DFT results

crystal & space group & system & method & remark & result \\
\hline
TiTaN2 & I41/amd & Bi migration by the vacancy mechanism, an ordered alloy, on N's site, paired with a vacancy of N & r²SCAN & - & Bader charge on Bi at the saddle point -0.82 e; transition-state bismuth magnetic moment 0 Bohr magnetons; relaxation volume ΔV$_{rel}$ at the transition state 28.7 Å^3; minimum Bi-Ti distance at the transition state 2.45 Å; minimum Bi-Ta distance at the transition state 2.53 Å; minimum Bi-N distance at the transition state 2.57 Å \\
Ta & Im-3m & Bi migration by the vacancy mechanism, on Ta's site, paired with a vacancy of Ta & r²SCAN & - & QTAIM charge of Bi in the ground-state configuration -0.83 e; magnetic moment of Bi in the lowest-energy state 0 Bohr magnetons; relaxation volume Ω$_{rel}$ of the lowest-energy state -1.6 Å^3; shortest Bi-Ta distance in the lowest-energy state 2.95 Å \\
excess Bi atom in non-crystalline Ir$_{45}$Ta$_{55}$ & - & relaxed from the largest voids, mean over sites & r²SCAN & a learned potential made the glass & Bader charge of Bi at the saddle point of the lowest-barrier hop -0.16 e; V$_{Bader}$(Bi) at the lowest-barrier saddle point 21.1 Å^3; local moment on the Bi atom at the top of the lowest migration barrier 0 Bohr magnetons; NN distance of Bi (saddle point, lowest-barrier hop) 2.60 Å \\
zirconium nitride & Fm$\bar{3}$m & N-site Bi & r²SCAN & - & Bader charge on Bi -1.30 e; local magnetic moment on Bi 0 Bohr magnetons; relaxation volume 27.0 Å^3; shortest bismuth-zirconium distance 2.60 Å; shortest bismuth-nitrogen distance 3.29 Å \\